Calculated properties

PBEsol on rescaled r²SCAN geometries gives brittle cleavage along a (100) sheet of Ag solutes occupying Mo lattice sites in molybdenum (space group Im-3m, No. 229) (2.52 Ag atoms/nm² (1 per 4 primitive surface cells), charge-neutral supercell, cleaved between atomic layers 1.58 Å apart) (remark: the same calculation in r2SCAN missed its lab check; may be of another magnetic state) a change in relaxed ideal work of fracture per Ag atom (energy at the new surface minus that in the bulk, negative if embrittling) of -2.81 eV and a relative change in relaxed W_sep vs. the pure crystal of -16.2 %.